{"compound": "TiSeTe", "space_group": "P-3m1, No. 164", "system": "keeping the MoSeTe lattice", "method": "PBE+D3(BJ)", "mean distance to the nearest neighbour [Å]": 2.592, "mean distance from the Ti site to its 6 nearest neighbours [Å]": 2.640}
{"compound": "Hg2SbI", "space_group": "P-6m2, No. 187", "system": "at 0.5 GPa", "method": "PBEsol+SOC", "volume [Å³/atom]": 28.4}
{"compound": "AlMoN2", "space_group": "P-3m1", "method": "DFT-LDA", "volume [Å³/atom]": 9.0}
{"compound": "Ag5Cr2O6", "space_group": "P-31m, No. 162", "method": "PBE+U", "calculated gap between filled and empty bands at the mesh's k-points, which can be wider than the band gap (0 if under 0.1 eV) [eV]": 0.00}
{"compound": "As3Sb", "space_group": "Pm, No. 6", "method": "PBE+D3(BJ)", "volume [Å³/atom]": 23.3}
{"compound": "Be4TeSe3", "space_group": "P-43m, No. 215", "method": "GLLB-SC", "hole mass (harmonic mean over directions) [m_e]": 0.359}
{"compound": "NbTa2N3", "space_group": "P-6, No. 174", "method": "LAK", "remark": "doubtful: it includes the strain energy of another functional's geometry", "formation energy [eV/atom]": -1.29}
{"compound": "GaInAs2", "space_group": "R-3m, No. 166", "system": "keeping the InGaTe2 lattice", "method": "GGA-PBEsol", "lowest optical phonon at the zone centre (negative if imaginary) [cm⁻¹]": -65.90}